First-principles data

Task: estimate the DFT-r2SCAN result for Al<sub>6</sub>Au<sub>2</sub>Pd (#71).
Answer: abs(C<sub>Q</sub>) for Au 14.5 MHz and highest Au NQR frequency 7.33 MHz